First-principles data

Task: estimate the PW91 result for monoclinic ZrHf<sub>3</sub>SSe<sub>7</sub> (space group Cm, No. 8).
Answer: calculated minimum direct band gap 0.224 eV

Q: What does HSE06@PBE give for the (11-20) surface of Sr2OS (space group R-3m) (5.9 Å film)?
A: The calculated minimum direct band gap is 2.527 eV.

Task: estimate the PBEsol result for the (10-10) surface of K2Pb2Si2O7 (space group P-3) (14.9 Å film).
Answer: calculated minimum direct band gap 3.119 eV

Task: estimate the PBEsol result for a (10-10)-oriented trigonal Na<sub>3</sub>Cl<sub>2</sub>I surface (space group P-3m1, No. 164) (slab thickness = 11.0 Å).
Answer: calculated minimum direct band gap 3.136 eV